Calculated properties

Task: estimate the r²SCAN+rVV10 on r²SCAN geometries result for the recoil ejection of O from the surface of fluorinated monoclinic HfO2(001), with 7.6 bridging F per nm² (kick 50° from the outward normal at a random open azimuth to the O atom, which has 2 O-Hf bonds to the surface and lies 0.21 Å below the highest atom, 1.06 nm² cell at 0 K) (remark: not checked against measurements).
Answer: energy to remove a neutral O atom to infinity without relaxation 9.86 eV